Simulation summary

| compound | space group | functional | result |
|---|---|---|---|
| Fe3Pd12Pt | P4/mmm | r2SCAN | Vzz at the Pt nucleus -4.08 ×10²¹ V/m²; Pt quadrupolar asymmetry parameter ηQ 0.00 |
| Ti5Au2C3 | R-3m | r2SCAN | Vzz at the Au nucleus -32.5 ×10²¹ V/m²; Au quadrupolar asymmetry parameter ηQ 0.00; magnitude of the Au quadrupole coupling constant 430 MHz; Au NQR frequency ν_NQR (highest line) 215 MHz |
| Tm3Ir | Pnma | r2SCAN | Vzz at the Ir nucleus 19.3 ×10²¹ V/m²; Ir quadrupolar asymmetry parameter ηQ 0.21; magnitude of the Ir quadrupole coupling constant 380 MHz; Ir NQR frequency ν_NQR (highest line) 192 MHz |
| La3Pt2Cu2Ge4 | Immm | r2SCAN | Vzz at the Pt nucleus -6.04 ×10²¹ V/m²; Pt quadrupolar asymmetry parameter ηQ 0.11 |
| AuInS2 | Pnma | r²SCAN+rVV10 | Vzz at the Au nucleus -49.4 ×10²¹ V/m²; Au quadrupolar asymmetry parameter ηQ 0.14; magnitude of the Au quadrupole coupling constant 654 MHz; Au NQR frequency ν_NQR (highest line) 328 MHz |
| LaY2PdPt2Sn3 | Amm2 | r2SCAN | Vzz at the Pt nucleus 30.4 ×10²¹ V/m²; Pt quadrupolar asymmetry parameter ηQ 0.00 |
| LiTlHg2I6 | R-3 | r²SCAN+rVV10 | Vzz at the Hg nucleus 51.6 ×10²¹ V/m²; Hg quadrupolar asymmetry parameter ηQ 0.00; magnitude of the Hg quadrupole coupling constant 483 MHz |
| HgGeAsBr | P3m1 | r²SCAN+rVV10 | Vzz at the Hg nucleus -30.7 ×10²¹ V/m²; Hg quadrupolar asymmetry parameter ηQ 0.00; magnitude of the Hg quadrupole coupling constant 287 MHz; Hg NQR frequency ν_NQR (highest line) 144 MHz |
| Pt2Cu5Au2 | C2/m | r2SCAN | Vzz at the Pt nucleus -1.50 ×10²¹ V/m²; Pt quadrupolar asymmetry parameter ηQ 0.16; Vzz at the Au nucleus -4.75 ×10²¹ V/m²; Au quadrupolar asymmetry parameter ηQ 0.36; magnitude of the Au quadrupole coupling constant 62.9 MHz; Au NQR frequency ν_NQR (highest line) 32.1 MHz |
| Nb6Ru5Pt | C2/m | r2SCAN | Vzz at the Pt nucleus -13.8 ×10²¹ V/m²; Pt quadrupolar asymmetry parameter ηQ 0.27 |
| Rb2OsO2F4 | C2/m | r2SCAN | Vzz at the Os nucleus -49.5 ×10²¹ V/m²; Os quadrupolar asymmetry parameter ηQ 0.04 |
| Sr2Au2Sb | Immm | r²SCAN+rVV10 | Vzz at the Au nucleus 37.5 ×10²¹ V/m²; Au quadrupolar asymmetry parameter ηQ 0.43 |
| CsAuThSe3 | Cmcm | r²SCAN+rVV10 | Vzz at the Au nucleus -8.94 ×10²¹ V/m²; Au quadrupolar asymmetry parameter ηQ 0.23 |
| La5IrSi2 | Pnma | r2SCAN | Vzz at the Ir nucleus 34.1 ×10²¹ V/m²; Ir quadrupolar asymmetry parameter ηQ 0.69; magnitude of the Ir quadrupole coupling constant 673 MHz; Ir NQR frequency ν_NQR (highest line) 362 MHz |
| Y2AuAl6Ge4 | R-3m | r2SCAN | Vzz at the Au nucleus 8.36 ×10²¹ V/m²; Au quadrupolar asymmetry parameter ηQ 0.00; magnitude of the Au quadrupole coupling constant 111 MHz; Au NQR frequency ν_NQR (highest line) 55.3 MHz |
| Y6Ir2Te3Se | C2/m | r²SCAN+rVV10 | Vzz at the Ir nucleus 11.3 ×10²¹ V/m²; Ir quadrupolar asymmetry parameter ηQ 0.61; magnitude of the Ir quadrupole coupling constant 222 MHz; Ir NQR frequency ν_NQR (highest line) 118 MHz |